Simulation summary

Lu in P63/mmc by PBE => electronic DOS in a window of about ±0.2 eV centered on the Fermi energy 1.737 states/eV per atom, mean Fermi velocity ⟨v_F⟩ 2.886 10⁵ m/s
RuRh in R-3m by PBE => average volume per atom 13.9 Å³/atom
half-Heusler MgPtSb by LDA => elastic stiffness c44 41.88 GPa, Hill-averaged Poisson ratio 0.341, v_L (polycrystal) 4.147 km/s, speed of sound (shear waves, polycrystal) 2.036 km/s, Debye temperature (elastic) 250.0 K
NbCu in P6_3/mmc, hexagonal by LDA (remark: doubtful) => electronic DOS in a window of about ±0.2 eV centered on the Fermi energy 0.666 states/eV per atom, mean Fermi velocity ⟨v_F⟩ 2.561 10⁵ m/s
osbornite (titanium nitride), 3 GPa by r2SCAN => electronic DOS in a window of about ±0.2 eV centered on the Fermi energy 0.404 states/eV per atom, mean Fermi velocity ⟨v_F⟩ 7.348 10⁵ m/s, directionally averaged bare plasma frequency 7.931 eV, ρ × λ (directional average) 5.967 10⁻¹⁶ Ω m²; vs measured: TiN (Fm-3m) at ambient pressure: plasma energy 7 eV
sphalerite-type cadmium telluride by PBEsol => bulk modulus B_0 41 GPa; vs measured: bulk modulus 42.4 GPa (cubic, 298 K)
Ge5Si in P3m1, trigonal, +2.25% (11-20) biaxial strain by Tersoff (force field) => average volume per atom 22.9 Å³/atom
Ge2Si in I41/amd by LDA => formation energy from the elements 0.01 eV per atom